Simulation summary

We ran r²SCAN on CuScSe₂ (C2/m, no. 12) and found that its ∂E_g/∂p is -43.0 meV/GPa, its computed ∂E_g/∂(ln V) is 2.62 eV, its computed logarithmic volume derivative of the minimum direct bandgap is 1.91 eV and its bulk modulus B is 60.8 GPa.
When Y3P2Te (P-3m1) is calculated with r²SCAN, the unscreened Drude plasma frequency ħω_p is 3.38 eV, the smallest eigenvalue of the unscreened plasma frequency tensor is 1.71 eV, the lowest plasmon energy is 16.30 eV, the interband transition threshold is 0.68 eV, the solar energy absorption of an opaque layer is 64 % and the T_vis of a 10 nm film is 60 %.
We ran r²SCAN on Ta3Nb3Ir2 (R32) and found that its shear modulus is 124 GPa, its Young modulus is 318 GPa, its Poisson's ratio is 0.29, its calculated density is 14.7 g/cm3, its bulk modulus B is 247 GPa and its universal anisotropy index A^U is 0.50.
We ran r²SCAN on AgCuSnSe4 (Imma) and found that its Cu spin moment magnitude (with SOC) is 0.17 Bohr magnetons.
We ran r²SCAN on Sr6Au3N (P21/c) and found that its principal component of the electric field gradient at the nitrogen site is 0.87 ×10²¹ V/m², its η_Q(N) is 0.33, its size of the N NMR quadrupolar coupling C_Q is 0.428 MHz and its maximum nitrogen nuclear quadrupole resonance (NQR) frequency is 0.356 MHz.
We ran r2SCAN+U on PuTa₂O₇ (C2/m, no. 12) and found that its Bader partial charge averaged over Pu sites is 2.57 e, its Bader partial charge averaged over Ta sites is 3.04 e and its Bader partial charge averaged over O sites is -1.24 e.
When NaLuP₂S₆ (P-1, no. 2) is calculated with r²SCAN, the electron effective mass m_n* (density of states) is 1.4 m_0, the conduction-band effective DOS at 300 K is 4.1e+19 cm⁻³, the splitting between the lowest and second-lowest conduction bands is 0.33 eV, the hole effective mass m_p* is 2.1 m_0, the m*_DOS,h is 3.3 m_0 and the hole effective density of states (Nv) at 300 K is 1.5e+20 cm⁻³.
We ran r²SCAN on CsAg(SeO₄)₂ (C2/m, no. 12) and found that its nearest-neighbour bond length d(Se–O) is 1.61 angstrom, its nearest-neighbour bond length d(Ag–O) is 2.01 angstrom and its nearest-neighbour bond length d(Cs–O) is 3.13 angstrom.